Calculated properties

| compound | system | functional | remark | trap energy above the valence band of 1L WS<sub>2</sub>, +1/0 transition [eV] | transition level below conduction band of monolayer WS2 (+1/0) [eV] | (+1/0) charge transition level above the a-HfO<sub>2</sub> VBM [eV] | E<sub>c</sub> − E(+1/0), amorphous HfO<sub>2</sub> [eV] |
|---|---|---|---|---|---|---|---|
| O vacancy near the interface of an amorphous HfO<sub>2</sub> layer on a WS<sub>2</sub> monolayer | 4.2 Å into the amorphous HfO2 from interface 1, at a site bonded to 3 Hf | HSE06+D3(BJ) | one site in one model; one charge is only metastable; this method missed its lab check | 2.28 | -0.21 | 3.56 | 1.99 |